Simulation summary

a Si vacancy near the interface of pseudomorphic Si0.5Ge0.5 on Si(001) (Δz = 2.0 Å into Si from interface 1, site with coordination 4 (all Si)) was studied in HSE06 (remark: one site in one model; a nearby site is lower; a lower state of another sort isn't counted; this method missed its lab check; includes rebonding), where its vertical transition level relative to the valence band maximum of Si0.5Ge0.5, q = -1 → -2 equals 0.74 eV, its Franck-Condon shift in the final state of the -1 → -2 charge transition equals 0.40 eV, its vertical transition level relative to the valence band maximum of Si0.5Ge0.5, q = -2 → -1 equals 0.22 eV, its Franck-Condon shift in the final state of the -2 → -1 charge transition equals 0.12 eV and its ΔQ between the relaxed geometries of charge states -1 and -2 equals 7.3 amu^½ Å.